- Pb5Cr2V2O16 (C2): HSE calculated minimum direct energy gap 3.35 eV
- rhombohedral Cu3ZnScS4 (R3m): r²SCAN crystallographic density Dx 4.48 g cm⁻³, formation energy ΔEcp relative to the most competing phases 53 meV atom⁻¹, cohesive energy 4.13 eV atom⁻¹, density of states at the Fermi energy 0.10 per eV per atom